First-principles data

Formula, Space group, Method, Result
"SiC: 4H-SiC with 1 C and 1 N added, and 2 Si removed, structure 046237", -, PBEsol, energy change from the start -7.41 eV
Rb₂SnI₂Cl₂, I4/mmm, r2SCAN+rVV10, volume per atom 39.2 A^3/atom